Within transition-state theory on r2SCAN+rVV10, the reaction Sn-O + NH3 → Sn-NH2 + H-O of one molecule with one Sn-O bond in amorphous SnO2 network (for one 2.01 Å Sn–O bond chosen for its low-energy transition state, attacked Sn coordinated by 6 O, leaving O by 3 Sn, Sn–O–Sn angles 132° and 138° to that bond) (remark: not checked against measurements; a learned potential made the glass; other bonds change too; may be several orders of magnitude too high; the search is unsure in glasses with a metal; the attacked bond doesn't fully break; no tunnelling or back reaction) is found to have a decadic logarithm of the rate in s⁻¹, normalised per bond, with the dissolved molecules in equilibrium with 1 bar of gas at 25 °C of 3.6. The reaction Si-O + NH3 → Si-NH2 + H-O of one molecule with one Si-O bond in amorphous TiSi2O6 (at one 1.63 Å bond picked as typical, with the attacked Si bonded to 4 O, and the leaving O to 2 Si at an angle of 126° to the bond) was studied in transition-state theory on r2SCAN+rVV10 (remark: not checked against measurements; a learned potential made the glass; other bonds change too; may be several orders of magnitude too high; the search is unsure in glasses with a metal; counted from a lower form of the glass; no tunnelling or back reaction), where its decadic logarithm of the rate in s⁻¹, normalised per bond, with the dissolved molecules in equilibrium with 1 bar of gas at 25 °C equals -25.3.